Simulation summary

Formula & Symmetry & Case & Method & Result \\
\hline
In2Au & Fm-3m & - & DFT (r2SCAN) & mean density of states in a window of roughly ±0.2 eV centred on EF 0.335 states/eV per atom; average vF 11.89 10⁵ m/s; Voigt–Reuss–Hill shear modulus 22.45 GPa; modulus of elasticity (Hill average) 60.80 GPa; elastic stiffness coefficient c11 93.82 GPa; elastic stiffness coefficient c12 57.14 GPa \\
Ba2Hf2Se3Te3 & P-6m2 & - & DFT (PBE) & mean density of states in a window of roughly ±0.2 eV centred on EF 0.259 states/eV per atom \\
NbTi5 & Pmm2 & -3% biaxial strain parallel to (001), zero out-of-plane strain & DFT (PBE) & mean density of states in a window of roughly ±0.2 eV centred on EF 1.161 states/eV per atom; energy relative to the unstrained structure 29.39 meV atom⁻¹; ⟨σ∥⟩ (tension positive) -9.680 GPa \\
ordered Hf0.5Ti0.5Ge & Pmma & - & DFT (PBE) & mean density of states in a window of roughly ±0.2 eV centred on EF 0.481 states/eV per atom \\
Ni2Pt2GeSi3 & Pm & - & WC & mean density of states in a window of roughly ±0.2 eV centred on EF 0.254 states/eV per atom \\
L12 AgCu3 & Pm-3m & - & DFT (PBEsol) & mean density of states in a window of roughly ±0.2 eV centred on EF 0.279 states/eV per atom; Voigt–Reuss–Hill shear modulus 50.84 GPa; modulus of elasticity (Hill average) 137.1 GPa; elastic stiffness coefficient c11 186.5 GPa; elastic stiffness coefficient c12 132.8 GPa; elastic stiffness coefficient c44 77.82 GPa \\
Ge5Si2C & P3m1 & -1% biaxial strain parallel to (0001) & DFT (LDA) & mean density of states in a window of roughly ±0.2 eV centred on EF 0.092 states/eV per atom; energy relative to the unstrained structure 2.604 meV atom⁻¹; ⟨σ∥⟩ (tension positive) -2.090 GPa \\
ZnGeN2 & P-6m2 & at 1 GPa & vdW-DF-cx & mean density of states in a window of roughly ±0.2 eV centred on EF 0.384 states/eV per atom \\